compound	symmetry	system	theory	calculated band gap [eV]	experimental value
ordered Sn0.25Ge0.5Si0.25O2	Immm, #71	under uniaxial strain of +3% in the [001] direction	PBE+D3	1.69	-
cubic NaTaO3	-	-	HSE06@PBE	4.14	NaTaO3 (perovskite, Pnma): band gap = 4.0 eV (approximate)
PbHfO2S	P4/mmm	-	PBE	1.48	-
Ge5SiN8	Pm	at 10 GPa	HSE06@PBE	4.13	-
GeSiO4	P63	-0.5% biaxial strain in the (0001) plane	RPBE	4.31	-
SnSi2O6	C222, #21	pressure: 10 GPa	PBE+D3(BJ)	3.07	-
ordered Pb2ZnSe0.5Te2.5	Pm, #6	-	LDA	0.51	-
ordered NiIn0.5Al1.5	Fmm2, #42	-	PBEsol	0.00	-